Computed values

- CaAl2SiO6 (C2): r2SCAN meta-GGA elastic stiffness C46 17.2 GPa
- MoInO4 (#15): r²SCAN+U In 5s electron count per atom (filled states) 0.5, band center ε_5s − E_VBM of occupied In states -6.33 eV, In 5p electron count per atom (filled states) 0.7, band center ε_5p − E_VBM of occupied In states -5.04 eV, Mo 4d electron count per atom (filled states) 3.5, band center ε_4d − E_VBM of occupied Mo states -4.76 eV
- In3Au2Pd2 (#65): r2SCAN meta-GGA intensity reflection coefficient at 450 nm 51 %, intensity reflection coefficient at 550 nm 65 %, intensity reflection coefficient at 633 nm 71 %, intensity reflection coefficient at 650 nm 72 %
- Zn3GaAlSe6 (R3): r²SCAN shifted to the HSE06 gap ordinary refractive index at 589 nm 2.60, refractive index nc at 589 nm 2.63
- Ba12IrPd6 (R-3): r2SCAN meta-GGA minimum barium–iridium bond distance d_min 3.01 Å, minimum barium–palladium bond distance d_min 3.10 Å
- Cs2VOF4·H2O (C2/c): r²SCAN+U energy separation to the next valence band of the same spin 0.00 eV, E_VBM − E_VBM(opposite spin) 2.51 eV
- Ti2Nb6Sn (C2/m): r2SCAN meta-GGA Re(ε) at 633 nm -3.9, imaginary part of the dielectric function at 633 nm 25
- Rb3CePu2O9 (Cm): r2SCAN meta-GGA 300 K effective density of valence-band states NV 5.5e+20 cm^-3, energy separation to the next valence band of the same spin 0.17 eV, E_VBM − E_VBM(opposite spin) 1.04 eV
- Cs2NbBr4F2 (C2/m): r²SCAN+rVV10 energy separation to the next valence band of the same spin 1.55 eV
- GaInZnSe2S2 (#5): r2SCAN meta-GGA Pugh's ratio B/G 1.79, longitudinal sound velocity vL 3.99 km/s, transverse sound velocity 2.26 km/s, mean sound speed 2.51 km/s, T_Debye 258 K, minimum lattice thermal conductivity κ_min 0.56 W/(m·K)
- PuHgRbSe3 (#63): r²SCAN+rVV10 Rb 4p electron count per atom (filled states) 6.0, band center ε_4p − E_VBM of occupied Rb states -11.52 eV, Hg 5d electron count per atom (filled states) 9.9, band center ε_5d − E_VBM of occupied Hg states -7.66 eV, Pu 6d electron count per atom (filled states) 2.1, Pu 5f electron count per atom (filled states) 5.4
- Ti3SBr6Cl (#156): r²SCAN+U+rVV10 ΔHf -1.5 eV per atom